(101) Ag2ZnSnS4 surface [I-42m], outermost layer half a layer of Zn, subsurface S, from the bulk band edges
functional: r2SCAN meta-GGA
ionisation energy: 5.72 eV

BaSc2Si3O10 [P21/m], O vacancy, site 4f at 0.46 0.14 0.17
functional: DD-RSH-CAM
remark: further charges may be stable
(2+/0) level relative to the valence band maximum: 5.22 eV
(2+/0) level's depth below the conduction band minimum: 3.55 eV

clinopyroxene MgGeO3 [C2/c], Li on Mg's site, site 4e at 0 0.73 0.25, in the growth that favours it most
functional: r²SCAN with HSE06 band edges
remark: further charges may be stable
formation energy E_f of the defect with charge 0 for a Fermi level at the top of the valence band: 1.69 eV
formation energy E_f of the defect with charge -1 for a Fermi level at the top of the valence band: 3.14 eV

(110) clathrate-I Ba4Cu3Ge20 surface, outermost layer Ge, subsurface 2 Ge
functional: r2SCAN meta-GGA
WF: 4.48 eV

(100) Sr3SiO5 surface [I4/mcm], outermost layer Sr, subsurface 2 O, from the bulk band edges
functional: r2SCAN meta-GGA
remark: The ionisation energy lies outside the usual range, so it may be wrong
ionisation energy: 1.75 eV

Ba2Bi2O7 [Imma], vacancy on the bismuth sublattice, Wyckoff position 4d (0.25, 0.25, 0.75)
functional: r²SCAN with HSE06 band edges
remark: further charges may be stable
N_unpaired (q = +3): 0.00
N_unpaired (q = +2): 3
N_unpaired (q = +1): 2

(100) CsCl-type PdAl surface, outermost layer half a layer of Pd, subsurface Al
functional: r2SCAN meta-GGA
surface energy per unit area: 1.89 J/m^2

diamond cubic Si, defect pair of a sulfur substitutional and a bismuth substitutional
functional: HSE06 hybrid DFT
defect magnetic moment μ in the q = +1 state: 0 μ_B
defect magnetic moment μ in the q = 0 state: 1 μ_B

(121) NiZn4 surface [I4/m], outermost layer NiZn4, subsurface NiZn4
functional: r2SCAN meta-GGA
WF: 4.67 eV

aktashite (Cu6Hg3As4S12), nitrogen atom occupying a sulfur lattice site, 9b position, fractional coordinates 0.11, 0.34, 0.72
functional: DD-RSH-CAM
(0/−) level relative to the valence band maximum: 0.70 eV
(0/−) level's depth below the conduction band minimum: 0.81 eV

(010) CuAlTeS surface [Cc], outermost layer Cu, subsurface TeS
functional: r2SCAN meta-GGA
surface energy per unit area: 0.42 J/m^2

(001) β-SnF2 surface [P2_12_12_1], outermost layer F, subsurface Sn
functional: r2SCAN meta-GGA
Δz of surface F (positive away from the slab center): -0.87 Å

(10-10) β-Ge3N4 surface, outermost layer Ge, subsurface N
functional: r2SCAN meta-GGA
avg. surface energy γ_s: 1.75 J/m^2
offset of occupied surface levels above the VB edge: 0.50 eV
unoccupied surface-state position below the conduction band edge: 2.05 eV
mean tensile surface stress τ (in-plane average): -0.2 N/m

CdGaSbSe [R3m], antimony antisite on the selenium site, growth conditions most conducive to defect formation
functional: r²SCAN+rVV10 with HSE06 band edges
formation energy with the Fermi level at midgap: 0.40 eV

La3ZnGaSe7 [P6_3], nitrogen atom occupying a selenium lattice site, 2b site (1/3, 2/3, 0.21)
functional: HSE06 hybrid DFT
(0/−) level relative to the valence band maximum: 0.03 eV
(0/−) level's depth below the conduction band minimum: 2.42 eV

Ge5Te4S [Imm2], Te vacancy, site 4d at 0 0.1 0.13
functional: r²SCAN+rVV10 with HSE06 band edges
remark: further charges may be stable
(0/−) level relative to the valence band maximum: 0.00 eV
(0/−) level's depth below the conduction band minimum: 0.55 eV
(−/2−) level relative to the valence band maximum: 0.00 eV
(−/2−) level's depth below the conduction band minimum: 0.55 eV

La3NiAlS7 [P6_3], neutral vacancy on the sulfur sublattice, Wyckoff position 6c at (0.09, 0.22, 0.56), S-rich limit
functional: r2SCAN meta-GGA
ΔE_f without atomic relaxation: 3.23 eV
change in total magnetic moment: 0.0 μ_B

monoclinic Ga2O3, oxygen–gallium divacancy
functional: HSE06 hybrid DFT
remark: a lower state of v_Ga–v_O(+2) may be missing; v_Ga–v_O can rearrange into a lower defect
defect magnetic moment μ in the q = +2 state: 1 μ_B

(110) FeCr2Se4 surface [C2/m], outermost layer half a layer of Fe, subsurface Se
functional: r2SCAN meta-GGA
theoretical E_g(surface): 0.21 eV

Nb8Mn [I4/mmm], Mn–Nb antisite pair, charge: 0
functional: r2SCAN meta-GGA
antisite pair formation energy (nearby sites): 0.00 eV

(001) Na2PdO3 surface [C2/m], outermost layer half a layer of Na, subsurface 3 O, from the bulk band edges
functional: HSE06 hybrid DFT
remark: The ionisation energy lies outside the usual range, so it may be wrong
electron affinity χ: -0.24 eV

(001) Cd3(BO3)2 surface [Pnnm], outermost layer Cd, subsurface 2 O
functional: r2SCAN meta-GGA
surface energy per unit area: 0.95 J/m^2

Ge2ON2 [Cmc2_1], fluorine atom occupying an oxygen lattice site, in equilibrium with the competing phases the host would decompose into
functional: r²SCAN with HSE06 band edges
formation energy with the Fermi level at midgap: 0.44 eV

rock salt SrO, barium atom occupying a strontium lattice site, growth conditions most conducive to defect formation
functional: r²SCAN with HSE06 band edges
formation energy E_f of the defect with charge +1 for a Fermi level at the top of the valence band: -0.08 eV
formation energy E_f of the defect with charge 0 for a Fermi level at the top of the valence band: 0.48 eV